[HSE] wurtzite beryllium monoxide (space group P6₃mc), bromine substitutional on oxygen (BrO): Br–Be nearest-neighbour bond length for charge +1 = 2.05 Å, magnitude of the Br displacement from its lattice site for defect charge +1 = 0.04 Å, Br–Be nearest-neighbour bond length for charge -1 = 2.03 Å, magnitude of the Br displacement from its lattice site for defect charge -1 = 0.06 Å